rhombohedral BiY2Po [No. 166]
functional: r²SCAN+rVV10
energy of formation: -1.19 eV per atom

triclinic CoSCl8 [No. 1]
functional: DFT-r2SCAN
energy of formation: -0.45 eV per atom

hexagonal TlKGe [No. 194]
functional: r²SCAN+rVV10
energy of formation: -0.08 eV per atom

trigonal KAlSe2O8 [No. 147]
functional: DFT-r2SCAN
energy of formation: -1.50 eV per atom

In3Se4 [P-3m1]
functional: r²SCAN+rVV10
energy of formation: -0.59 eV per atom

tetragonal CaTe2 [No. 129]
functional: r²SCAN+rVV10
energy of formation: -1.11 eV per atom

BaNiGeN [P4/nmm]
functional: DFT-r2SCAN
energy of formation: -0.54 eV per atom

tetragonal Ag2Li [No. 139]
functional: DFT-r2SCAN
energy of formation: -0.10 eV per atom

hexagonal FeMoP2 [No. 194]
functional: DFT-r2SCAN
energy of formation: -0.54 eV per atom

tetragonal CdCs2O2 [No. 139]
functional: DFT-r2SCAN
energy of formation: -1.20 eV per atom

hexagonal ReTiScC3 [No. 187]
functional: DFT-r2SCAN
energy of formation: -0.55 eV per atom

Li2BiSbS4 [C2]
functional: DFT-HSE06
energy of formation: -0.74 eV per atom

cubic InCoK2H6 [No. 225]
functional: DFT-r2SCAN
energy of formation: -0.14 eV per atom

tetragonal Sn3In4Ca [No. 123]
functional: DFT-PBE
energy of formation: -0.15 eV per atom

hexagonal Li7B2 [No. 187]
functional: DFT-r2SCAN
energy of formation: -0.08 eV per atom

trigonal ZnScLiP2 [No. 156]
functional: DFT-r2SCAN
energy of formation: -1.02 eV per atom

orthorhombic Co2LaH6 [No. 65]
functional: DFT-r2SCAN
energy of formation: -0.36 eV per atom

cubic Au3Ac [No. 225]
functional: DFT-r2SCAN
energy of formation: -0.68 eV per atom

orthorhombic HfRaS3 [No. 62]
functional: r²SCAN+rVV10
energy of formation: -2.11 eV per atom

tetragonal ZrBaN2 [No. 129]
functional: DFT-r2SCAN
energy of formation: -1.53 eV per atom

Mg3Hg2 [P4/mbm]
functional: DFT-r2SCAN
energy of formation: -0.20 eV per atom

tetragonal Ag2CaGe2 [No. 139]
functional: DFT-r2SCAN
energy of formation: -0.32 eV per atom

tetragonal ThAsN [No. 139]
functional: DFT-r2SCAN
energy of formation: -1.50 eV per atom

C14 Mg2Ca
functional: DFT-PBE
energy of formation: -0.12 eV per atom
expt.: formation enthalpy = -39.3 kJ/mol